{"formula": "Mg5VRh6", "sg": "Cmmm", "case": "(010) surface, 6.5 Å film", "xc": "vdW-DF-C09", "work function [eV]": 3.92}